Simulation summary

According to r²SCAN, a (110) slab of BaCuSn [C2/m] (8.3 Å thick film) has a surface energy of 0.8 J/m².

At the SOGGA level, a neutral O interstitial in ScZr7 [Immm] (24-atom cell, Zr-rich) (remark: doubtful: it includes the strain energy of another functional's geometry) shows a defect formation energy of -5.8 eV.

According to WC, a (010) slab of Ge4S2SeTe [P21/m] (9.8 Å thick film) (remark: doubtful: it includes the strain energy of another functional's geometry) has a surface energy of 0.3 J/m².

According to HSE, Bi substituting for S in a sheet of SnSSe (1 in 12) has a lattice constant a of 3.761 Å, a lattice constant b of 6.493 Å, a height between the outermost atoms of 3.703 Å, a mean distance from the doped site to its 3 nearest neighbours of 3.031 Å and a change in area per atom of 0.799 %.

According to MACE-MPA-0 (machine-learned potential), CaMg3Zn [P21/m] has a lowest optical phonon at the zone centre (negative if imaginary) of 80.74 cm⁻¹.

According to DD-RSH-CAM, Ga3Al3PAs5 [Pmm2] has a computed widest gap near the Fermi level of 2.026 eV and a computed gap between filled and empty levels of 2.026 eV.

According to LDA, a (010) slab of Ge2Sb2SeTe4 [Cm] (5.9 Å thick film) (remark: doubtful: it includes the strain energy of another functional's geometry) has a surface energy of 0.3 J/m².

According to optB88-vdW, neutral C in an interstitial position (C(i)) in SrZnBi2 [I4/mmm] (cell size N_atoms = 32) has a density of states within about 0.4 eV of the Fermi level of 0.290 states/eV per atom.

According to PET-MAD-S 1.6 (machine-learned potential), CsLi2Sb [Pmmn] has a volume of 32 Å³ per atom.

At the GGA-PBEsol level, MgY3Ir2RhZn2 [Amm2] shows a density of states within about 0.4 eV of the Fermi level of 0.497 states/eV per atom.

According to r²SCAN, V7Fe6 [R-3m] (remark: doubtful) has a transverse speed of sound in a polycrystal of 3.660 km/s and an elastic Debye temperature of 525.3 K.

According to r²SCAN+D3(BJ), Ag2CuSn2 [Fmmm] has a density of states within about 0.4 eV of the Fermi level of 0.333 states/eV per atom.

According to r²SCAN+D3(BJ)-ATM, a Zr substitutional on Ti (Zr(Ti)) in TiSn2S2Se4 [P-3m1] (1/4 substitution) has a substitution energy of -0.9 eV.

According to r²SCAN+rVV10, Tl2ZrBr6 [R-3] has an energy of formation of -1.6 eV per atom.

According to GGA-PBEsol, HgSb2Se2Cl2 [C2/m] has a volume of 27 Å³ per atom.

At the GGA-PBEsol level, a Pb substitutional on In (Pb(In)) in CaYAgIn [F-43m] (1/8 substitution) shows a density of states within about 0.4 eV of the Fermi level of 0.527 states/eV per atom.